harmonic transition-state theory on optB88-vdW//rev-vdW-DF2 run on the reaction SiBr2Cl2* → SiBr2Cl* + Cl* on Si/Ti-terminated C54-TiSi2(131) (axes a < b < c) (remark: the same calculation in rev-vdW-DF2 missed its lab check on barriers; it probably has a faster way to split) finished: log10(k1/s⁻¹), forward step, T = 200 °C = 13.0, log10(k1/s⁻¹), forward step, T = 300 °C = 13.1, log10(k1/s⁻¹), forward step, T = 400 °C = 13.1, log10 of the site-normalized backward rate constant in s⁻¹ at unit coverages, 300 °C = -11.6, log10 of the reaction probability per incident gas molecule at 300 °C = 0.0
harmonic transition-state theory on RPBE//rev-vdW-DF2 run on surface step Ni(CO)₄* + O* → Ni(CO)₃* + CO₂* on the (111) face of nickel (remark: the barrier may be far too high, as the path may not begin at the reactant's lowest pose; only an estimate, as no saddle converged; a reactant or product has no intact minimum) finished: log10 of the forward rate coefficient in s⁻¹ per surface site at 200 °C, for unit coverages of the reactants = 0.6, log10 of the forward rate coefficient in s⁻¹ per surface site at 300 °C, for unit coverages of the reactants = 2.7, log10 of the forward rate coefficient in s⁻¹ per surface site at 400 °C, for unit coverages of the reactants = 4.2
harmonic transition-state theory on RPBE//rev-vdW-DF2 run on surface dissociation step Ni(CH₂CHCH₂)₂* + * → Ni(CH₂CHCH₂)(CH₂CHCH)* + H* on Al/Ni-terminated NiAl(110) (remark: the reactant is unbound in this method, so this means little) finished: log10(k1/s⁻¹), forward step, T = 200 °C = 6.3, log10(k1/s⁻¹), forward step, T = 300 °C = 7.5, log10(k1/s⁻¹), forward step, T = 400 °C = 8.4
harmonic transition-state theory on r2SCAN+rVV10//rev-vdW-DF2 run on reaction of adsorbed NH₃ with adsorbed O to form adsorbed NH₂ and adsorbed OH on the (110) surface of CsCl-structured RuSi terminated by both Ru and Si (remark: the same calculation in rev-vdW-DF2 missed its lab check on barriers) finished: log10 of the forward rate coefficient in s⁻¹ per surface site at 200 °C, for unit coverages of the reactants = 3.1, log10 of the forward rate coefficient in s⁻¹ per surface site at 300 °C, for unit coverages of the reactants = 4.6, log10 of the forward rate coefficient in s⁻¹ per surface site at 400 °C, for unit coverages of the reactants = 5.7, log10 of the site-normalized backward rate constant in s⁻¹ at unit coverages, 300 °C = 10.5
harmonic transition-state theory on optB88-vdW//rev-vdW-DF2 run on c-[C(CC)CCC(CH)CHCH]* + O* → c-[C(C)CCC(CC)CHCH]* + OH* on Ru(101̄5) (remark: the same calculation in rev-vdW-DF2 missed its lab check on barriers) finished: log10 of the forward rate coefficient in s⁻¹ per surface site at 200 °C, for unit coverages of the reactants = -4.5, log10 of the forward rate coefficient in s⁻¹ per surface site at 300 °C, for unit coverages of the reactants = -1.4, log10 of the forward rate coefficient in s⁻¹ per surface site at 400 °C, for unit coverages of the reactants = 0.8, log10 of the site-normalized backward rate constant in s⁻¹ at unit coverages, 300 °C = 3.2
harmonic transition-state theory on rev-vdW-DF2 run on N atom transfer from adsorbed CHC(CH)N to the Si-terminated CoSi₂(111) surface, leaving CHCCH* (remark: this method missed its lab check on barriers; the surface itself rearranges; a much lower path may exist) finished: log10(k1/s⁻¹), forward step, T = 200 °C = -4.5, log10(k1/s⁻¹), forward step, T = 300 °C = -1.3, log10(k1/s⁻¹), forward step, T = 400 °C = 1.0, log10 of the site-normalized backward rate constant in s⁻¹ at unit coverages, 300 °C = 7.3
harmonic transition-state theory on r2SCAN+rVV10//rev-vdW-DF2 run on the reaction SiBr2Cl* → SiBrCl* + Br* on Si-terminated TaSi2(10-12) (remark: the same calculation in rev-vdW-DF2 missed its lab check on barriers) finished: log10(k1/s⁻¹), forward step, T = 200 °C = 10.7, log10(k1/s⁻¹), forward step, T = 300 °C = 11.1, log10(k1/s⁻¹), forward step, T = 400 °C = 11.3, log10 of the site-normalized backward rate constant in s⁻¹ at unit coverages, 300 °C = 7.2
harmonic transition-state theory on r2SCAN+rVV10//rev-vdW-DF2 run on reaction Al(MeCp)(CH3)2* → Al(CH3)2* + (MeCp)* on Al/Sc-terminated Al3Sc(111) (remark: the same calculation in rev-vdW-DF2 missed its lab check on barriers) finished: log10(k1/s⁻¹), forward step, T = 200 °C = 11.4, log10(k1/s⁻¹), forward step, T = 300 °C = 11.7, log10(k1/s⁻¹), forward step, T = 400 °C = 11.8, log10 of the site-normalized backward rate constant in s⁻¹ at unit coverages, 300 °C = 3.6, log10 of the reaction probability per incident gas molecule at 300 °C = 0.0
harmonic transition-state theory on RPBE//rev-vdW-DF2 run on dissociation step *CoH(PF₃)₂ → *CoH(PF₃) + *PF₃ on the (0001) facet of Co (remark: an earlier saddle may be higher; the saddle is mainly another motion than the bond's breaking) finished: log10(k1/s⁻¹), forward step, T = 200 °C = 7.2, log10(k1/s⁻¹), forward step, T = 300 °C = 8.2, log10(k1/s⁻¹), forward step, T = 400 °C = 9.0
harmonic transition-state theory on optB88-vdW//rev-vdW-DF2 run on CH₃CNC(CH₃)NC(CH₂)CH₂* → CH₂C(CH₂)NC(CH₃)NCCH₂* + H* step on the Ni-terminated δ-Ni₂Si(100) slab (axes b < a < c) (remark: the same calculation in rev-vdW-DF2 missed its lab check on barriers) finished: log10(k1/s⁻¹), forward step, T = 200 °C = 5.1, log10(k1/s⁻¹), forward step, T = 300 °C = 6.3, log10(k1/s⁻¹), forward step, T = 400 °C = 7.2, log10 of the site-normalized backward rate constant in s⁻¹ at unit coverages, 300 °C = 7.4
harmonic transition-state theory on RPBE//rev-vdW-DF2 run on dissociation of Al(N(CH₃)₂)F₂* into AlF₂* and N(CH₃)₂* on Al-terminated Al₃Ta(110) finished: log10(k1/s⁻¹), forward step, T = 200 °C = 2.2, log10(k1/s⁻¹), forward step, T = 300 °C = 4.1, log10(k1/s⁻¹), forward step, T = 400 °C = 5.5, log10 of the site-normalized backward rate constant in s⁻¹ at unit coverages, 300 °C = 9.2, log10 of the reaction probability per incident gas molecule at 300 °C = -0.1
harmonic transition-state theory on optB88-vdW//rev-vdW-DF2 run on the reaction Ta(N(CH3)2)3(NH2)* → Ta(N(CH3)2)3* + NH2* on N-terminated ε-TaN(10-11) (remark: the same calculation in rev-vdW-DF2 missed its lab check on barriers; a much lower path may exist) finished: log10(k1/s⁻¹), forward step, T = 200 °C = 2.3, log10(k1/s⁻¹), forward step, T = 300 °C = 4.6, log10(k1/s⁻¹), forward step, T = 400 °C = 6.2, log10 of the site-normalized backward rate constant in s⁻¹ at unit coverages, 300 °C = -2.3